| compound | space group | system | method | remark | ⁶¹Ni quadrupole coupling constant [MHz] |
|---|---|---|---|---|---|
| cubic yttrium(III) oxide | Ia-3, no. 206 | Ni(Y), charge 0, spin 1/2, on the Y site with 6 O at a mean 2.28 Å, about Ci symmetry, nucleus: Ni with 4 O at 2.00 Å, part of the defect and with the most spin | DD-PBE0 on HSE06 geometries | not checked against measurements | -19.0 |
| alpha-Al2O3 | R-3c | interstitial Ni, charge -1, spin 1/2, about C1 symmetry, nucleus: Ni with 3 O at 1.97 to 2.22 Å and 4 Al at 2.18 to 2.28 Å, part of the defect and with the most spin | r2SCAN on HSE06 geometries | not checked against measurements; this charge is never the stable one | 24.7 |